First-principles data

diamond cubic Si, substitutional C atom paired with a lattice vacancy, charge -2, C1 but nearly Cs symmetry, local vibrational mode: the 2nd highest of 2 / HSE06 at r2SCAN's lattice (remark: the ground state's spin is unsure) / harmonic wavenumber (64-site cell, one k-point): 762 cm-1
β-Si3N4(0001) functionalized with NH2 at 6.0/nm² and NH at 6.0/nm², band of the scissor of CH2 bonded to C and N (mixed with the antisymmetric deformation of CH3 bonded to N; 2 modes per cell) at the reacting site after the step N-H* + Hf(NEtMe)4 → N-Hf(NEtMe)3* + HNEtMe, supercell cross-section 1.5 nm² / DFT-PBEsol (remark: such values missed their lab check in r2SCAN+rVV10; the product may have lower forms) / harmonic wavenumber (intensity-weighted mean): 1388 cm-1